DFT results

Compound & Case & Theory & Remark & Distance between the attacked Al and the leaving N [angstrom] & Al(attacked)–H(attacking, from the molecule) distance [angstrom] & H(attacking)–H(transferred) distance [angstrom] & d(N_leaving–H_transferred) [angstrom] \\
\hline
a-Al$_3$O$_3$N & reaction Al-N + H2 → Al-H + H-N of one molecule with one Al-N bond, at one 1.85 Å bond picked as typical, with the attacked Al bonded to 2 O and 2 N, and the leaving N to 4 Al at angles of 85°, 107° and 125° to the bond, with the molecule beside it, before it reacts & r²SCAN+rVV10 & a learned potential made the glass & 1.87 & 2.47 & 0.75 & 2.74 \\